When PdSnSe<sub>3</sub> in C2/m, No. 12 is calculated with r2SCAN+rVV10, the net moment is 0.00 μB per atom.
We ran r2SCAN meta-GGA on CaFe<sub>5</sub>As<sub>3</sub> in P2<sub>1</sub>/m, No. 11 and found that its energy of formation is -0.32 eV per atom.
Experimentally, Cr2TeO6 (P42/mnm) has an ordered moment of 2.45 μB (for Cr, 4.2 K). We ran r2SCAN meta-GGA on trirutile Cr<sub>2</sub>TeO<sub>6</sub> and found that its largest atomic moment is 2.36 μB, its magnetisation is 0.00 T and its lead of parallel spins over the best other order is -37 meV per magnetic atom.
We ran r2SCAN meta-GGA on CaAgBi in P6<sub>3</sub>mc, No. 186 and found that its volume is 26.6 Å³ per atom.
We ran r2SCAN+U on SrBi<sub>3</sub>Fe<sub>3</sub>TiO<sub>12</sub> in R3, No. 146 and found that its largest atomic moment is 3.95 μB, its magnetisation is 0.00 T and its lead of parallel spins over the best other order is -147 meV per magnetic atom.
Experiment gives KPrSiSe4 (monoclinic) a density of 4.357 g/cm³ (single crystal, calculated from X-ray cell). We ran r2SCAN meta-GGA on KPrSiSe<sub>4</sub> in P2<sub>1</sub>, No. 4 and found that its density is 4.21 g/cm³ and its energy above competing phases is -43 meV/atom.
When Co<sub>2</sub>PdPt<sub>3</sub> in P4/mmm, No. 123 is calculated with r2SCAN meta-GGA, the energy of formation is -0.13 eV per atom.
We ran HSE06 (on a learned potential's structures, which DFT didn't relax again where its forces were small, with any size correction from that potential's own relaxations, and in HSE06's lattice) on ilmenite-type manganese metastannate in R-3, No. 148 and found that its migration barrier for interstitial Cu along the easiest path, by HSE06 is 0.588 eV.